DFT results

We ran revPBE+D3 on C14 Mn$_{2}$Ta and found that its spin contribution to the Ta magnetic moment is 0.02 Bohr magnetons and its spin contribution to the Mn magnetic moment is 0.91 Bohr magnetons.